[r²SCAN+rVV10] Sc3GaN4 (space group Pm-3m): volume per atom = 10.9 Å^3/atom
[r2SCAN meta-GGA] Sm₃Ga₅HfO₁₄ (space group P1): volume per atom = 12.7 Å^3/atom